Calculated properties

At the the bands' velocities (r2SCAN, with PBEsol's spin-orbit correction) level, Hf6O (R-3) shows a Drude plasma frequency from r2SCAN, SOC-corrected where applicable of 2.02 eV.

According to the bands' velocities (r2SCAN, with PBEsol's spin-orbit correction), Ta3B2 (P4/mbm) has a Drude plasma frequency from r2SCAN, SOC-corrected where applicable of 4.57 eV.